DFT results

Formula & Space group & Case & Method & Remark & Formation energy [eV] \\
\hline
cadmium indium aluminum oxide Cd3InAlO6 & R3m & neutral O vacancy (VO) (site 3 of 6), 33-atom cell, from the pure elements & r2SCAN+rVV10 & - & 2.72 \\
zirconium tantalum germanide Zr2TaGe2 & P4/mbm & neutral Ge-on-Zr antisite defect (GeZr), 40-atom cell, from the pure elements & r2SCAN+D3(BJ) & - & 4.19 \\
ordered Sr0.5Ca0.5TiO3 & I-42m & neutral O vacancy (VO) (site 2 of 2), 40-atom cell, from the pure elements & DFT-PBEsol & doubtful & 5.49 \\
intermetallic Ba2Sr2Pd & P4/mmm & neutral H interstitial defect (H_i), 30-atom cell, from the pure elements & PET-OMat-S (machine-learned potential) & - & -0.43 \\
ordered AlTa0.5Nb0.5O4 & C2 & neutral Ta-on-Al antisite defect (TaAl) (site 2 of 2), 24-atom cell, from the pure elements & SOGGA & doubtful & 2.94 \\
Cd3SeTe2 & P2 & neutral Te vacancy (VTe) (site 3 of 3), 24-atom cell, from the pure elements & DFT-PBEsol & doubtful: it relaxed to a cell whose proportions differ from the given one's by over 8% & 2.38 \\
MgZn5S5Te & P3m1 & neutral Zn-on-Mg antisite defect (ZnMg), 48-atom cell, from the pure elements & MACE-MPA-0 (machine-learned potential) & - & 1.13 \\
zirconium indium telluride Zr4InTe8 & R-3m & neutral In-on-Te antisite defect (InTe) (3-fold site), 26-atom cell, from the pure elements & DFT-r2SCAN & - & 2.91 \\